HSE predicts that the neutral C interstitial (C_i) in tetragonal SrIr2GaSn [P4/nmm, tetragonal] (30-atom supercell) has a density of states within about 0.4 eV of the Fermi energy of 0.363 states/eV per atom.
r²SCAN+SOC gives Ta substituting for Ti (next to 1 Ti, 12 V and 3 Zr) in ZrTi3V8 [P3m1] (1 in 9) a density of states within about 0.4 eV of the Fermi energy of 1.610 states/eV per atom.
GGA-PBEsol predicts that a neutral Sn vacancy defect (VSn) (next to 4 Ge) in monoclinic SnGe4Si [Pm, monoclinic] (24-atom supercell) has a density of states within about 0.4 eV of the Fermi energy of 0.226 states/eV per atom.
r²SCAN predicts that a neutral In vacancy defect (VIn) (site 2 of 2) in tetragonal Pd12In3Sb [P4/mmm, tetragonal] (32-atom supercell) has a density of states within about 0.4 eV of the Fermi energy of 0.695 states/eV per atom.
SCAN+rVV10 predicts that Cl substituting for S (ClS) (site 1 of 3) in trigonal HfSnS3Te [P3m1, trigonal] (1-in-12 replacement) has a density of states within about 0.4 eV of the Fermi energy of 0.395 states/eV per atom.
r²SCAN predicts that a neutral vanadium vacancy defect (Va_V) in tetragonal LaV2Si2C [P4/mmm, tetragonal] (24-atom supercell) (remark: doubtful: the cells may be in different spin or electronic states, so their differences needn't come from the stated change) has a density of states within about 0.4 eV of the Fermi energy of 0.421 states/eV per atom.
r²SCAN+SOC gives Ba substituting for Sr (BaSr) in rhombohedral Sr2Rh3Sn [R-3m, rhombohedral] (1-in-8 replacement) a density of states within about 0.4 eV of the Fermi energy of 0.573 states/eV per atom.
GGA-PBEsol predicts that a neutral Ta-on-Zr antisite (TaZr) in rhombohedral Hf3Zr3TaN8 [R-3m, rhombohedral] (30-atom supercell) has a density of states within about 0.4 eV of the Fermi energy of 0.307 states/eV per atom.
r²SCAN predicts that a neutral Ga vacancy in MnRh2Ga4 [P4/mmm] (28-atom cell) has a density of states within about 0.4 eV of the Fermi energy of 0.410 states/eV per atom, a spin polarization around the Fermi energy of -6.54 %, a cell spin magnetic moment of 0.348 Bohr magnetons and a maximum site-projected spin moment of 3.638 Bohr magnetons.
r²SCAN predicts that tetragonal Y2HfRh2 [P4/mbm, tetragonal] has a density of states within about 0.4 eV of the Fermi energy of 0.736 states/eV per atom.
r²SCAN gives triclinic Hf5C3Sn2 [P-1, triclinic] a density of states within about 0.4 eV of the Fermi energy of 0.261 states/eV per atom.
GGA-PBEsol predicts that orthorhombic ordered LaIn1.5Al0.5 [Fmmm, orthorhombic] has a density of states within about 0.4 eV of the Fermi energy of 0.594 states/eV per atom.
GGA-PBEsol predicts that Pb substituting for Sn (PbSn) (next to 1 Ge, 1 Si and 2 Sn) in triclinic Sn3Ge5Si6 [P1, triclinic] (1-in-6 replacement) has a density of states within about 0.4 eV of the Fermi energy of 0.158 states/eV per atom.
GGA-PBEsol predicts that hexagonal Ti3Ni [P6_3/mmc, hexagonal] has a density of states within about 0.4 eV of the Fermi energy of 1.481 states/eV per atom.
WC gives Nb2TiSiC4 [P3m1] a density of states within about 0.4 eV of the Fermi energy of 0.461 states/eV per atom.
r²SCAN gives a neutral Sb vacancy defect (VSb) (site 2 of 3) in monoclinic GaBPSb [Cm, monoclinic] (24-atom supercell) a density of states within about 0.4 eV of the Fermi energy of 0.153 states/eV per atom.
r²SCAN gives a neutral Ni-on-Co antisite in Co2Pt6Ni [Fmmm] (27-atom cell) a density of states within about 0.4 eV of the Fermi energy of 0.797 states/eV per atom, a spin polarization around the Fermi energy of -46.53 %, a cell spin magnetic moment of 20.81 Bohr magnetons and a maximum site-projected spin moment of 2.270 Bohr magnetons.
HSE predicts that a neutral Ir vacancy defect (VIr) in tetragonal BaIr2BP [I4mm, tetragonal] (25-atom supercell) has a density of states within about 0.4 eV of the Fermi energy of 0.268 states/eV per atom.
r²SCAN gives tetragonal ScRu4Sn6 [I-42m, tetragonal] a density of states within about 0.4 eV of the Fermi energy of 0.571 states/eV per atom.
GGA-PBEsol predicts that monoclinic Y2Hf2N3 [C2/m, monoclinic] has a density of states within about 0.4 eV of the Fermi energy of 0.354 states/eV per atom.
HSE gives PdAuAg4 [C2/m] a density of states within about 0.4 eV of the Fermi energy of 0.236 states/eV per atom.
LAK gives hexagonal MgHfPd2 [P6_3/mmc, hexagonal] a density of states within about 0.4 eV of the Fermi energy of 0.549 states/eV per atom.
DFT-LDA gives Ti3Ru2Fe [P4/mmm] (remark: doubtful: the average over energy may be far from the value at the Fermi level itself, and can even change the other way) a density of states within about 0.4 eV of the Fermi energy of 0.445 states/eV per atom.
OFR2 predicts that a neutral Ta vacancy defect (VTa) in rhombohedral Mg3TiTa3N8 [R-3m, rhombohedral] (30-atom supercell) has a density of states within about 0.4 eV of the Fermi energy of 0.221 states/eV per atom.